Simulation summary

CoCp2 adsorbed on bare Ge(100), with buckled dimers (p(2×2)), molecular adsorption, coverage 0.78 nm⁻² by ωB97M-V//r²SCAN+rVV10 (remark: the same calculation in r2SCAN+rVV10 missed its lab check; partly dissociated, with a bond stretched by over 18%; a dense layer's value rather than a lone molecule's) -> binding energy to the surface (negative if bound) -1.34 eV
Al(Me-amd)(CH3)2 adsorbed on Ni(111), Me-amd: N,N'-dimethylacetamidinate by rev-vdW-DF2 (remark: this method missed its lab check) -> ΔE_ads (negative for stable adsorption) -1.80 eV, reaction energy to form it from solid aluminum and gaseous CH4, NH3 and H2 2.79 eV
CH3NH2 adsorbed on the Al/Ni-terminated NiAl(110) surface by optB88-vdW//rev-vdW-DF2 (remark: the same calculation in rev-vdW-DF2 missed its lab check) -> ΔE_ads (negative for stable adsorption) -1.11 eV, ΔE_form with CH4, NH3 and H2 gases as the energy reference -0.08 eV
AlMe2Cl adsorbed on bare Cu(111), coverage 1.14 per nm², intact by r²SCAN+rVV10 (remark: this method missed its lab check; counts from the monomer, though the vapour can be largely dimers) -> binding energy to the surface (negative if bound) -1.32 eV
fluorine adatom on oxygen-precovered ruthenium (0001) (7.9 × 10¹⁴ O atoms/cm²), slab cell with a surface area of 1.02 nm² by optB88-vdW//rev-vdW-DF2 (remark: the same calculation in rev-vdW-DF2 missed its lab check on clean surfaces) -> ΔE_ads (negative for stable adsorption) -3.77 eV, adsorption energy relative to that on the clean surface (positive = destabilized) 0.48 eV
Al(Me-amd)Cl2 adsorbed on Al-terminated θ-CuAl2(001), Me-amd: N,N'-dimethylacetamidinate by RPBE//rev-vdW-DF2 (remark: the same calculation in rev-vdW-DF2 missed its lab check) -> ΔE_ads (negative for stable adsorption) -0.13 eV, formation energy relative to Al(s), CH4(g), NH3(g), HCl(g) and H2(g) 1.88 eV
SF6 on amorphous Al2O3 with 7.2 OH/nm², molecular adsorption, coverage 0.90 nm⁻² by rev-vdW-DF2//r²SCAN+rVV10 (remark: not checked against measurements; one small patch, and a learned potential made the glass; the surface is metastable, as it has a lower form; a bond of the surface opens) -> binding energy to the surface (negative if bound) -0.28 eV
H2S adsorbed on hydroxylated tetragonal SrTiO3(001), SrO-terminated, with 3.3 OH bridging two Sr and 3.3 lattice OH per nm², molecular adsorption, coverage 0.83 nm⁻² by ωB97M-V//r²SCAN+rVV10 (remark: not checked against measurements; the real surface's reconstruction is left out; the surface is metastable, as it has a lower form; at best metastable, as a reacted form is lower in r2SCAN+rVV10) -> binding energy to the surface (negative if bound) -0.60 eV
atomic N adsorbed on Ir(111), with a quarter layer of O in fcc hollows (2×2), surface coverage 0.98 /nm² by r²SCAN+rVV10 (remark: not checked against measurements) -> binding energy to the surface (negative if bound) -4.68 eV, adsorption energy with respect to 1/2 N2(g) 0.11 eV
iPrOH adsorbed on 4H-SiC(0001), with one H on each top Si atom, molecular adsorption, coverage 1.02 nm⁻² by r²SCAN+rVV10 (remark: not checked against measurements) -> binding energy to the surface (negative if bound) -0.25 eV
hydroxylated monoclinic ZrO2(-111) (4.5 bridging OH per nm²) with adsorbed CF, molecular adsorption, coverage 0.75 nm⁻² by rev-vdW-DF2//r²SCAN+rVV10 (remark: not checked against measurements; at best metastable, as a reacted form is lower in r2SCAN+rVV10; a bond of the surface opens) -> binding energy to the surface (negative if bound) -1.93 eV
ZnEt2 adsorbed on hydroxylated anatase TiO2(001), with 4.7 terminal OH per nm², coverage 0.78 per nm², intact by r²SCAN+rVV10 (remark: not checked against measurements; the real surface's reconstruction is left out) -> binding energy to the surface (negative if bound) -0.73 eV
HCl on hydroxyl-covered β-Ga2O3(010), terminal OH density 5.8 nm⁻², bridging OH density 5.8 nm⁻², molecular adsorption, coverage 0.73 nm⁻² by HSE06-D3//r²SCAN+rVV10 (remark: not checked against measurements; at best metastable, as a reacted form is lower in r2SCAN+rVV10) -> binding energy to the surface (negative if bound) -0.53 eV
MeSH adsorbed on Si(100)-(2×1), with one Cl on each dimer atom, coverage 0.85 per nm², intact by r²SCAN+rVV10 in VASP (remark: not checked against measurements) -> binding energy to the surface (negative if bound) -0.24 eV
hydroxylated monoclinic HfO2(001) (7.6 bridging OH per nm²) with adsorbed PH3, molecular adsorption, coverage 0.95 nm⁻² by RPBE-D3//r²SCAN+rVV10 (remark: not checked against measurements) -> binding energy to the surface (negative if bound) -0.42 eV
NH3 adsorbate on bixbyite Y2O3(111) bearing 9.3 F per nm² from fluorination, molecular adsorption, coverage 0.52 nm⁻² by rev-vdW-DF2//r²SCAN+rVV10 (remark: not checked against measurements; one of several forms of this termination) -> binding energy to the surface (negative if bound) -0.92 eV